DFT results

Cd3Mg3S2Se4 (P3m1, no. 156) by GGA-PBEsol (remark: doubtful) -> mean clamped-ion dielectric constant 5.660, lattice thermal conductivity (κxx + κyy + κzz)/3 at room temperature 6.047 W m-1 K-1, lattice thermal conductivity perpendicular to the c axis at room temperature 7.197 W m-1 K-1, c-axis lattice thermal conductivity at room temperature 3.747 W m-1 K-1, direction-averaged lattice contribution to the thermal conductivity at room temperature with every element isotopically pure 6.234 W m-1 K-1, orientationally averaged refractive index in the long-wavelength limit 2.379
SrMg2Zr2O7 (Imm2, no. 44), constrained to the SrMg2Ti2O7 lattice by r2SCAN+D3(BJ) -> mean clamped-ion dielectric constant 3.955, orientationally averaged refractive index in the long-wavelength limit 1.989
LiAg3I4 (I-42m) by GGA-PBEsol -> mean clamped-ion dielectric constant 4.791, orientationally averaged refractive index in the long-wavelength limit 2.189, Δn (ne − no) -0.001
CdZn2SSe2 (Cm, no. 8) by GGA-PBEsol (remark: doubtful) -> mean clamped-ion dielectric constant 7.185, orientationally averaged refractive index in the long-wavelength limit 2.680